DFT results

Task: estimate the r2SCAN+rVV10 result for Ba8Rh3F [R-3m].
Answer: number of 5p electrons per barium atom in filled states 6.0, band center ε_5p − EF of occupied Ba states -13.99 eV, number of 4d electrons per rhodium atom in filled states 9.1, band center ε_4d − EF of occupied Rh states -1.74 eV, number of 2p electrons per fluorine atom in filled states 5.8 and band center ε_2p − EF of occupied F states -6.75 eV

Q: What does r²SCAN give for tetragonal La2ScIr3Ge4 [P-4m2, no. 115]?
A: The reflectivity at 450 nm is 44 %, the reflectivity at 550 nm is 44 %, the reflectivity at 633 nm is 48 % and the reflectivity at 650 nm is 49 %.